Q: What does GGA-PBE give for luzonite-type InGa3P4 (P-43m)?
A: The shear modulus (VRH average) is 44.34 GPa, the E$_{VRH}$ is 110.1 GPa, the mixing enthalpy with respect to F$\bar{4}$3m InP and F$\bar{4}$3m GaP is 21.61 meV per atom, the Poisson's ratio (Voigt–Reuss–Hill average) is 0.242, the estimated Vickers hardness (empirical correlation) is 6.695 GPa and the v$_{L}$ (polycrystal) is 5.573 km s⁻¹.

Task: estimate the PBE+D3(BJ) result for BiSb$_{3}$S$_{3}$Te$_{3}$ (Cm, #8).
Answer: hole effective mass (harmonic mean over directions) 0.194 mₑ

Q: What does GGA-PBEsol give for C14 ZrOs$_{2}$(10$\bar{1}$0) surface (d$_{slab}$ = 9.0 Å)?
A: The specific surface energy is 3.0 J m⁻².

Task: estimate the r²SCAN result for a neutral vacant tungsten site (site 1 of 2) in ordered W$_{0.75}$Mo$_{0.25}$Si$_{2}$ (C2/m, #12) (supercell of 36 atoms).
Answer: D(E) averaged from about 0.4 eV below to about 0.4 eV above E$_{F}$ 0.090 states/eV per atom

Task: estimate the GGA-PBEsol result for C11b WSi$_{2}$(0 0 1) surface (d$_{slab}$ = 7.8 Å).
Answer: average nearest-neighbor distance ⟨d$_{NN}$⟩ 2.548 Å, separation of the film's two opposite outermost atomic planes 6.360 Å and separation of the closest pair of atoms 2.546 Å

Task: estimate the PET-MAD-S 1.6 (machine-learned potential) result for TaAg(0 0 1) surface (P4/nmm, #129) (d$_{slab}$ = 6.0 Å).
Answer: specific surface energy 4.6 J m⁻²

Task: estimate the GGA-PBE result for D022 VAl$_{3}$ (I4/mmm, #139).
Answer: average Fermi velocity 2.127 10⁵ m/s

Q: What does PBE+D3(BJ) give for ordered WS$_{1.75}$Te$_{0.25}$ (P3m1, #156)?
A: The calculated largest spacing between adjacent energy levels near the Fermi level is 0.339 eV and the calculated E$_{gap}$ (HOMO-LUMO) is 0.339 eV.

Q: What does GGA-PBEsol give for P substituting for C (next to 4 Si) in SnSi3C2Ge2 (Pmm2) (1 in 8)?
A: The D(E) averaged from about 0.4 eV below to about 0.4 eV above E$_{F}$ is 0.283 states/eV per atom.

Q: What does GGA-PBE give for Ti4Al2CN (P-3m1)?
A: The lattice constant a is 3.033 Å, the unit cell dimension c is 13.67 Å, the mass per unit volume is 4.139 g/cc, the average nearest-neighbor distance ⟨d$_{NN}$⟩ is 2.284 Å and the separation of the closest pair of atoms is 2.090 Å.
When Ti2AlC0.5N0.5 (alloy, hexagonal, P63/mmc) is measured, the density is 4.2 g/cm³ (polycrystal, experimental density).

Q: What does RPBE give for SiC (P3m1, #156)?
A: The calculated largest spacing between adjacent energy levels near the Fermi level is 1.802 eV and the calculated E$_{gap}$ (HOMO-LUMO) is 1.802 eV.
Experimentally, SiC (4H, P63mc) has a band gap of 3.26 eV (indirect).

Task: estimate the r²SCAN result for Mn$_{2}$IrGe(1 1 0) surface (F$\bar{4}$3m, #216) (d$_{slab}$ = 6.2 Å).
Answer: D(E) averaged from about 0.2 eV below to about 0.2 eV above E$_{F}$ 0.438 states/eV per atom, spin polarization ratio near the Fermi energy 17.58 % and largest local magnetic moment (spin contribution) 3.898 μB

Task: estimate the GGA-PBE result for BaZrO$_{3}$ (I4/mcm, #140).
Answer: lattice constant a 5.981 Å and unit cell dimension c 8.465 Å

Q: What does GGA-PBE give for the (11-20) surface of Ti2PBr (P-6m2) (5.1 Å film)?
A: The calculated bandgap is 0.0 eV.

Task: estimate the PET-OMAD-S (machine-learned potential) result for CuPt-ordered GaAs$_{0.5}$Sb$_{0.5}$(11$\bar{2}$0) surface (R3m, #160) (d$_{slab}$ = 6.4 Å).
Answer: specific surface energy 0.5 J m⁻²

Task: estimate the LAK result for scheelite-type PbWO$_{4}$ (I4$_{1}$/a, #88).
Answer: conduction-band effective mass 1.04 mₑ